{"formula": "Bi2 Na1 O6 Sc1", "sg": "R3", "case": "(0001) in-plane biaxial strain of +3%", "xc": "LDA", "remark": "doubtful", "mean electronic dielectric constant ε_∞": 7.181, "static refractive index n(0) averaged over directions": 2.680}